Calculated properties

one hydrogen atom introduced into the amorphous W64B20N16 structure, in one simulation cell, at the highest saddle point of the most favorable long-range diffusion path, 1.79, 1.81 and 1.83 Å from neighboring W atoms by r²SCAN (remark: a learned potential made the glass) => AIM charge of H -0.52 e, approximate partial molar volume of hydrogen (per atom) 2.7 Å3, displacement of the most displaced host atom (W) 0.19 Å